According to r²SCAN, CsCl-type TiAu (pressure: 2.5 GPa) (remark: doubtful) has a magnetic moment per atom of 0.6 Bohr magnetons per atom. At the GGA-PBEsol level, alpha-Sn (shear strain of +4.5% between the [001] and [110] directions) shows a calculated band-gap energy of 0.0 eV. When unstrained Sn (α, Fd-3m) is measured, the band gap is 0.0 eV (0 K). According to HSE06, La2Ru3CoGa4 (space group P-4m2) (remark: without LO-TO splitting) has a highest phonon wavenumber at q = 0 (without LO–TO splitting) of 283 cm^-1. At the HSE06 level, Fe2Ir5Si (space group Pbam) (remark: not the ground state) shows an E_form of -0.4 eV/atom. At the SOGGA level, LaInCuTeSe2 (space group Pm) shows a calculated band-gap energy of 0.0 eV. According to r²SCAN, Ta2Ru4NiPt (space group P4/mmm) (lattice parameters set to Ta2Ru4CoNi values) has a mean NN distance of 2.655 Å and a mean Pt-site bond distance (CN = 12) of 2.714 Å. At the HSE06 level, KSeO4 (space group P-1) shows a cell volume per atom of 18 Å^3/atom. According to rVV10, C2H5N7O4 (space group P2_1/c) (pressure: 1.5 GPa) has a calculated band-gap energy of 2.1 eV. At the HISS level, Ta5W4Ru (space group P4/mmm) shows a cell volume per atom of 16 Å^3/atom. At the MACE-MPA-0 (machine-learned potential) level, BaCa2Sn (space group Cmcm) ((001) biaxial strain, ε = +0.8%) (remark: doubtful: it relaxed to a cell whose proportions differ from the given one's by over 8%) shows a cell volume per atom of 40 Å^3/atom. According to GGA-PBEsol, cubic Mg2Ge has a median energy of optical transitions of 2.730 eV. According to GGA-PBEsol, ordered MgNi5As1.5P0.5 (space group C2) (+3% biaxial strain parallel to (010), zero out-of-plane strain) has a N(E) within ~0.4 eV of EF of 0.656 states/eV per atom, a strain energy Es of 23.52 meV atom⁻¹ and a half-trace of the in-plane stress tensor (compression negative) of 9.149 GPa.